Computed values

Q: What does r²SCAN with a full core hole give for an O atom (neighbours Zn at 2.04 Å (which has 4 O), In at 2.06 Å (4 O), In at 2.13 Å (4 O); 1.87 Å from the defect) at an O vacancy (charge +2; the missing O was bonded to 4 In; nearest metals In at 2.1 Å, In at 2.2 Å, In at 2.4 Å, In at 2.8 Å and Zn at 3.0 Å) in a-InZnO (In:Zn = 1:2) (broadening of 1 eV, energy axis shifted so the ZnO peak matches experiment) (remark: not checked against measurements; a learned potential made the glass; includes a lasting rearrangement of the glass)?
A: The O K-edge XAS peak cross-section (1st of 3 peaks) is 1.04 Mb, the O K-edge XAS peak cross-section (peak 2 of 3) is 0.83 Mb and the O K-edge absorption cross section at the 3rd of 3 peaks is 0.48 Mb.

Q: What does LAK with a full core hole on r²SCAN geometries give for an O atom (neighbours Zn at 1.86 Å (which has 4 O), Zn at 2.01 Å (5 O), In at 2.12 Å (5 O), In at 2.27 Å (5 O); 2.72 Å from the defect) at an O vacancy (charge 0; the missing O was bonded to 2 In and 2 Zn; nearest metals In at 1.6 Å, Zn at 1.9 Å, In at 2.2 Å, Zn at 2.7 Å and In at 3.8 Å) in a-InZnO (In:Zn = 5:1) (broadening of 1 eV, energy axis shifted so the ZnO peak matches experiment) (remark: not checked against measurements; a learned potential made the glass; it may ionize in a larger cell)?
A: The O K-edge XAS peak cross-section (1st of 2 peaks) is 1.01 Mb and the O K-edge XAS peak cross-section (peak 2 of 2) is 0.62 Mb.

Q: What does LAK with a full core hole on r²SCAN geometries give for an O atom (neighbours Zn at 1.95 Å (which has 4 O), Zn at 2.03 Å (5 O), Zn at 2.11 Å (4 O), In at 2.19 Å (5 O); 1.75 Å from the defect) at an O vacancy (charge +2; the missing O was bonded to 1 In and 2 Zn; nearest metals Zn at 2.2 Å, In at 2.2 Å, Zn at 2.2 Å, Zn at 2.5 Å and Zn at 2.8 Å) in amorphous In-Zn oxide (In:Zn = 1:3) (1 eV broadening, energy scale calibrated to ZnO's measured peak) (remark: not checked against measurements; a learned potential made the glass)?
A: The O K-edge XAS peak cross-section (1st of 4 peaks) is 0.99 Mb, the O K-edge XAS peak cross-section (peak 2 of 4) is 0.79 Mb, the O K-edge absorption cross section at the 3rd of 4 peaks is 0.76 Mb and the peak absorption cross section σ_peak at the oxygen K edge (4th peak out of 4) is 0.53 Mb.

Q: What does LAK with a full core hole on r²SCAN geometries give for an O atom (neighbours Zn at 1.87 Å (which has 4 O), Ga at 1.93 Å (5 O), In at 2.09 Å (5 O)) in amorphous InGaZnO4 (cooled at 3 K/ps) (defect-free, quenched sample 5, 1 eV broadening, energy scale calibrated to ZnO's measured peak) (remark: not checked against measurements; a learned potential made the glass)?
A: The O K-edge XAS peak cross-section (1st of 4 peaks) is 0.92 Mb, the O K-edge XAS peak cross-section (peak 2 of 4) is 0.70 Mb, the O K-edge absorption cross section at the 3rd of 4 peaks is 0.45 Mb and the peak absorption cross section σ_peak at the oxygen K edge (4th peak out of 4) is 0.46 Mb.

Task: estimate the LAK with a full core hole on r²SCAN geometries result for an O atom (neighbours Ga at 1.85 Å (which has 4 O), Ga at 1.88 Å (4 O), Zn at 1.96 Å (5 O), In at 2.52 Å (6 O)) in a-In–Ga–Zn–O with cation ratio In:Ga:Zn = 3:2:1 (quenched structure 3, no defects, broadening of 1 eV, energy axis shifted so the ZnO peak matches experiment) (remark: not checked against measurements; a learned potential made the glass).
Answer: O K-edge XAS peak cross-section (1st of 3 peaks) 1.05 Mb, O K-edge XAS peak cross-section (peak 2 of 3) 0.96 Mb and O K-edge absorption cross section at the 3rd of 3 peaks 0.79 Mb

Q: What does r²SCAN with a full core hole give for an O atom (neighbours Ga at 1.89 Å (which has 4 O), Ga at 2.02 Å (5 O), In at 2.19 Å (7 O), In at 2.23 Å (6 O)) in a-InGaO (In:Ga = 2:1) (quenched structure 2, no defects, broadening of 1 eV, energy axis shifted so the ZnO peak matches experiment) (remark: not checked against measurements; a learned potential made the glass)?
A: The O K-edge XAS peak cross-section (1st of 4 peaks) is 1.02 Mb, the O K-edge XAS peak cross-section (peak 2 of 4) is 0.75 Mb, the O K-edge absorption cross section at the 3rd of 4 peaks is 0.89 Mb and the peak absorption cross section σ_peak at the oxygen K edge (4th peak out of 4) is 0.34 Mb.

Q: What does r²SCAN with half a core hole give for an O atom (neighbours Ga at 1.84 Å (which has 5 O), Ga at 1.87 Å (4 O), Ga at 1.97 Å (6 O)) in amorphous In-Ga oxide (In:Ga = 1:5) (defect-free, quenched sample 8, 1 eV broadening, energy scale calibrated to ZnO's measured peak) (remark: not checked against measurements; a learned potential made the glass)?
A: The O K-edge XAS peak cross-section (1st of 3 peaks) is 1.57 Mb, the O K-edge XAS peak cross-section (peak 2 of 3) is 1.28 Mb and the O K-edge absorption cross section at the 3rd of 3 peaks is 0.49 Mb.